First-principles data

1. SrNiGe3 (space group I4mm): r2SCAN heat of formation -0.5 eV per atom
2. Mg₃WO₆ (magnesium tungsten oxide) (space group P2₁/c): r2SCAN heat of formation -2.7 eV per atom